DFT results

Formula & Space group & System & Functional & Remark & ¹⁷⁷Hf A-tensor eigenvalue of smallest magnitude [MHz] & Principal component of A(¹⁷⁷Hf) with the second-largest magnitude [MHz] & Largest-magnitude principal value of the ¹⁷⁷Hf hyperfine tensor [MHz] \\
\hline
monoclinic HfO2 & P21/c & Sr on Hf's site next to a vacancy of O, charge +1, spin 1/2, on the O site with 3 Hf at a mean 2.08 Å, about C1 symmetry, nucleus: Hf with 7 O at 2.06 to 2.24 Å, 3.54 Å from the atom with the most spin & HSE & this charge is never the stable one; the isotropic part lacks core polarization & -6.13 & -6.20 & -6.67 \\